{"compound": "gaseous GeO", "system": "name: germanium monoxide", "method": "B2GP-PLYP-D3(BJ)//ωB97X-D3(BJ)", "remark": "not checked against measurements", "adiabatic ionization energy (AIE) [eV]": 11.00, "EA (vertical) [eV]": 0.07, "adiabatic electron affinity (AEA) [eV]": 0.18, "vertical detachment energy of the anion [eV]": 0.20}
{"compound": "Si(100)-(2×1) passivated with one Cl per dimer atom (two per dimer)", "system": "etch step (*Ge)2SiCl2 → the surface without it + SiCl2(g) (SiCl2 leaving; once the site has reacted with 1 Cl2; Ge in place of three of the site's Si neighbours), lateral cell area of 1.18 nm²", "method": "rev-vdW-DF2//r2SCAN+rVV10", "remark": "r2SCAN+rVV10 missed its lab check on desorption; includes the strain of a crowded layer", "ΔE_rxn including desorption of the products [eV]": 0.85, "product desorption energy [eV]": 0.25}
{"compound": "noncentrosymmetric orthorhombic Pca2₁ polymorph of HfO2", "system": "(011) film, -3% epitaxial strain", "method": "r2SCAN", "remark": "not checked against measurements", "orientationally averaged static dielectric constant, clamped cell": 20.3, "low-frequency dielectric constant along the growth direction at constant strain": 22.4, "tr(ε∞)/3": 4.73, "static k value along the long a-axis at fixed strain": 17.4, "static relative permittivity εr along the b axis at constant strain": 22.5, "polar-axis (c) static dielectric constant, strain-clamped": 21.1}
{"compound": "the aqueous cleavage of the Si-N bond of SiF3-NHSiH3 (a cluster model of silicon nitride) by water (helped by NH4⁺)", "system": "3 further explicit waters, etchant at 1 mol/L, associative path", "method": "r2SCAN-D4/SMD//B3LYP-D4", "remark": "this method missed its lab check; in ωB97M-V/SMD it lies below a neighboring minimum, so is no barrier from that side", "Gibbs energy ΔG of transition state 2 (transfer of hydrogen) relative to the infinitely separated reactants at 25 °C [kJ/mol]": 13.8, "ΔG‡ for H transfer via TS3 measured from the separated reactants at 25 °C [kJ/mol]": 9.1}
{"compound": "NbNiB2", "space_group": "Pnma", "system": "relaxed using the r2SCAN functional, b the shortest axis and c the longest", "method": "r2SCAN + Boltzmann transport with a constant mean free path", "remark": "not checked against measurements", "Δρ⊥/ρ0 (orbital, averaged over three axes, Bλ = 100 T·nm) [%]": 1.9, "Δρ⊥/ρ0 (orbital, averaged over three axes, Bλ = 1000 T·nm) [%]": 45, "longitudinal orbital magnetoresistance Δρ/ρ at Bℓ = 100 T nm, averaged over three axes [%]": 0.69, "longitudinal orbital magnetoresistance Δρ/ρ at Bℓ = 1000 T nm, averaged over three axes [%]": 15}
{"compound": "Al(CH3)3 adspecies on the Al termination of RuAl(100)", "method": "rev-vdW-DF2", "remark": "this method missed its lab check", "surface binding energy of the adsorbate, Eb (negative if bound) [eV]": -1.49, "formation energy, ΔE_form, using solid Al, CH4 gas and H2 gas as references [eV]": 0.52}
{"compound": "InGaZnO4", "space_group": "P2/m", "system": "oxygen interstitial neighboring a substitutional magnesium impurity at the zinc site, Ga and Zn ordered in rows, charge +1, spin 1/2, about Cs symmetry, nucleus: Mg with 6 O at 1.97 to 2.13 Å, part of the defect, 2.12 Å from the atom with the most spin", "method": "HSE06", "remark": "the isotropic part lacks core polarization", "isotropic part of the ²⁵Mg hyperfine tensor [MHz]": 2.38, "magnesium-25 anisotropic HFCC b defined by A∥ = a_iso + 2b [MHz]": -0.25}
{"compound": "model SiOCH: methylated a-SiO2, 2.8 Si-CH3 nm⁻², 1.4 OH nm⁻²", "system": "reaction [C4H9O3P]H* + Hf(NMe2)4 → [C4H9O3P]Hf(NMe2)3* + HNMe2 (Hf(NMe2)4 = tetrakis(dimethylamido)hafnium) at a full inhibitor layer of butylphosphonic acid (bound by BuPO3H2 + OH* → PC4H10O3* + H2O; 0.7 per nm²), lateral cell area: 1.45 nm²", "method": "optB88-vdW//r2SCAN+rVV10", "remark": "not checked against measurements; from a constrained structure, not a true saddle; one patch of a glass that a learned potential made; the slab may have a lower form", "ΔE‡ relative to the separated reactants [eV]": -1.27}